dimerized Si(100)-(2×1) slab with one Si–NH2 and one Si–H bond per dimer (all Si–NH2 on the same side of the row), band of the symmetric C-H stretch of CH3 bonded to Si (3 modes per cell) at the reacting site after the step N-H* + SiMe3(NMe2) → N-SiMe3* + HNMe2, 1.2 nm² cell by PBEsol (remark: the product may have lower forms) -> intensity-weighted average harmonic wavenumber 2937 1/cm
amorphous oxide of In and Zn in the atomic ratio 1:1, 36 In atoms, defect-free, quenched sample 1 by r²SCAN (remark: not checked against measurements; a learned potential made the glass) -> rms deviation of per-atom initial-state In 1s shifts from their mean 0.24 eV, lowest In 1s binding energy relative to the mean over In atoms (initial state) -0.63 eV, most positive initial-state In 1s chemical shift from the average binding energy of these indium atoms 0.45 eV
Sn-doped β-Ga2O3 (C2/m, 4.17% of Ga sites substituted, 1.6×10²¹ cm⁻³), periodic array of neutral dopants, site beside 6 O, at the undoped r2SCAN lattice, site symmetry m, no spin-orbit coupling by HSE06 on r2SCAN geometries (remark: not checked against measurements) -> free-electron density normalized to the dopant density (n/N_dop) 1, theoretical host bandgap before doping 4.149 eV
TiO2 in the rutile structure with Ti partially replaced by In and Mo (2 and 1, respectively, in 8 formula units), lowest arrangement found, stress-free, space group Imm2 by r2SCAN+rVV10 (remark: not checked against measurements) -> max. O displacement from ideal site 0.20 Å
adsorbate-free amorphous Al2O3, reaction AlCl3(py)* + pyridine(g) → AlCl3(py)2* (py = pyridine) at a top Al atom (originally bonded to 3 O), 1.11 nm² cell by ωB97M-V//r2SCAN+rVV10 (remark: not checked against measurements; a state may be metastable; crowded by its periodic images; one patch of a glass that a learned potential made) -> reaction energy of the ligand uptake step -0.75 eV
the gas-phase ion-pair formation e⁻ + GaH2I → GaH2⁺ + I⁻ + e⁻ by ωB97M-V//ωB97X-D3(BJ) (remark: not checked against measurements) -> thermochemical reaction threshold ΔE(0 K) 7.23 eV
Ti replacing Al in the TiN(001) / a-Al2O3 / TiN(001) stack, 2.0 Å from the electrode's outer plane at interface 1, at a site bonded to 4 O, 8.6×10¹³ per cm² by HSE06 (remark: one site in one model; the defect moves or rebonds away from this site; includes a wider rearrangement of the stack; another form of the defect shifts it differently; only its sign was checked against measurements) -> shift in electron barrier height (positive if the EWF increases) 0.66 eV
Pca2₁ ZrO2 with 6.25% La on cation sites, compensated by vacancies on 1.56% of O sites, (001) film at -2% biaxial strain, one quasi-random Zr30La2O63 cell, single domain, axis 1 the long one and 3 along the polarization as counted from fluorite by r2SCAN+rVV10 (remark: not checked against measurements) -> e31 piezoelectric coefficient -1.20 C m⁻², e32 piezoelectric coefficient -2.55 C m⁻², e15 piezoelectric coefficient -0.04 C m⁻², e24 piezoelectric coefficient 0.84 C m⁻²
gas-phase dissociation SnMe4 → SnMe3 + CH3 by ωB97M-V//ωB97X-D3(BJ) (remark: not checked against measurements) -> D_0 3.00 eV
electron-impact ion-pair formation from gas-phase Mo(CO)3(PF3) producing Mo(CO)2(PF3)⁻ and CO⁺ by PBE0-D3(BJ)//ωB97X-D3(BJ) (remark: not checked against measurements) -> thermochemical reaction threshold ΔE(0 K) 14.25 eV
bare Cu(100) substrate, ordered monolayer of the thiol C4H10S (R-SH → RS* + ½ H2, R = butyl), 4.51 molecules per nm², 2 per cell by rev-vdW-DF2 (remark: this kind of calculation missed its lab check; without the metal adatoms that real thiolates bind) -> film thickness from the topmost atom of the uncoated substrate to the topmost atom of the monolayer, ignoring hydrogen 6.0 Å
surface-hydroxylated m-HfO2(-111) (2.3 OH_t and 2.3 OH_br per nm²), Hf atom (in ClHHfO; bonded to O and Cl, and to 2 O of the surface) of the adsorbed product of the step (O)2HfCl2* + H2O → (O)2HfCl(OH)* + HCl (earlier: HfCl4 binds at O-H and loses Cl as HCl, then the grafted group loses Cl as HCl to another O-H), coverage 0.76 per nm² by r2SCAN on r2SCAN+rVV10 geometries (remark: the product may have lower forms) -> initial-state Bader charge of Hf (no core hole) 2.47 e, atoms-in-molecules (AIM) charge on Hf with the core vacancy present and its charge counted 2.59 e, ΔN_Bader of the adsorbate (core-hole state minus ground state, overestimates charge transfer) 0.55